ScSrAs (No. 129), neutral scandium-site vacancy (V<sub>Sc</sub>), 48-atom supercell, elemental reference states by DFT-PBEsol → defect formation energy 0.99 eV
Sc<sub>5</sub>P<sub>4</sub>O (No. 79) by DFT-PBEsol → N(E) within ~0.4 eV of E<sub>F</sub> 0.207 states/eV per atom
monoclinic AlGeLaO5 (C2/c), neutral Ge-site vacancy, 48-atom supercell, elemental reference states by r2SCAN+rVV10 (remark: doubtful: it includes the strain energy of another functional's geometry) → defect formation energy 7.56 eV
Bi<sub>2</sub>Sn<sub>2</sub>Au<sub>3</sub> (No. 12), arsenic-for-bismuth substitution (As<sub>Bi</sub>), doped with 25% arsenic by r2SCAN+rVV10 → N(E) within ~0.4 eV of E<sub>F</sub> 0.399 states/eV per atom